DFT results

Calculations on Hg2ZnSeTe2 [Imm2] (-2.4% uniaxial strain along [100]) with r2SCAN meta-GGA yield a volume of 30.7 Å³ per atom.